Co₂Pt₂Ni₅ (C2/m, no. 12) | DFT-HSE06 (remark: doubtful: it relaxed to a cell whose proportions differ from the given one's by over 8%) | theoretical band gap 0.00 eV
MgCdSSe(010) (Cm, no. 8), 8.3 Å film | HISS | theoretical band gap 3.64 eV